Computed values

HSE06 gives a (001)-oriented slab of RaCrS2 (~9 Å thick, indexed on the ordered crystal's axes, outermost S replaced by O) a theoretical band gap of 0.00 eV. r²SCAN+rVV10 predicts that a two-dimensional crystal of Ca2CdI6 (space group No. 162) (4-layer slab) has an electron affinity of 3.81 eV. r²SCAN gives a (001)-oriented Hf2PtGa2 surface (space group No. 12) (8.6 Å thin film) a work function of 4.03 eV. PET-MAD-S 1.6 (machine-learned potential) gives Ba3Os2RuRh3P6 (space group F222) a formation energy of -1.04 eV per atom. SG4 predicts that the Tl_Ca× defect in CaTl3 (space group No. 221) (Ca-rich environment, 32 atoms per supercell) (remark: doubtful: it includes the strain energy of another functional's geometry) has a formation energy of 1.66 eV. GGA-PBEsol gives a neutral Sc vacancy (next to 6 Cu, 2 Mg and 6 Sc) in MgSc6Cu5 (space group Cmmm) (36-atom cell, from the pure elements) a formation energy of 0.65 eV. GGA-PBEsol gives a neutral Sb vacancy (site 6 of 6) in Ga5Al3As2Sb6 (space group Pm) (32-atom cell) a theoretical gap between filled and empty levels of 0.000 eV. GGA-PBEsol gives YRh2As2 (space group No. 129) a lowest optical phonon at the zone centre (negative if imaginary) of 64.88 cm⁻¹.